Computed values

When the reaction SiMe3(NMe2) → SiMe3* + NMe2* (SiMe3(NMe2) = (dimethylamino)trimethylsilane) on Mo(110) with a (2×1) overlayer of 0.5 ML O in threefold hollow sites (1.12 nm² supercell) is calculated with r²SCAN+rVV10, the dTS(Si–N) of the bond cleaved in the reaction is 2.17 Å and the TS imaginary frequency (lower bound) is 44 cm⁻¹.

When the etch step (*Si)2(*SiH)SiH + NH3(g) → (*Si)(*SiH)SiH(NH2) + *SiH (NH3 breaking the Si-Si back bond) on (2×1)-reconstructed Si(100) carrying one H on every dimer atom (1.18 nm² surface cell) is calculated with r²SCAN+rVV10, the r(Si-N) at the TS, bond formed is 1.82 Å, the r(Si-H) at the TS, bond formed is 1.83 Å, the N-H separation at the saddle point (bond broken in the reaction) is 1.26 Å, the Si–Si distance at the saddle point, bond broken by the reaction is 3.46 Å and the minimum possible magnitude of the TS imaginary frequency is 958 cm⁻¹.

We ran r²SCAN+rVV10 on the reaction SiMe3(NMe2) → SiMe3* + NMe2* (dissociative adsorption) on 0.25 ML O(hcp)/Ru(0001) in the (2×2) phase (1.01 nm² surface cell) and found that its TS bond length of the Si–N bond that is cleaved is 2.28 Å and its lower bound on ν_imag at the transition state is 66 cm⁻¹.

We ran r²SCAN+rVV10 on the reaction Si-H* + SiMe3(NMe2) → Si-NMe2* + SiHMe3 (SiMe3(NMe2) = (dimethylamino)trimethylsilane) on alpha-cristobalite SiO2(101) with 4.9 surface Si-H sites/nm² (1.63 nm² supercell) and found that its dTS(Si–N) of the bond formed in the reaction is 1.82 Å, its dTS(Si–H) of the bond formed in the reaction is 1.63 Å, its dTS(Si–H) of the bond cleaved in the reaction is 1.79 Å, its dTS(Si–N) of the bond cleaved in the reaction is 2.15 Å, its TS imaginary frequency (lower bound) is 124 cm⁻¹ and its zero-point energy correction to the transition-state energy relative to the separated reactants is 0.08 eV.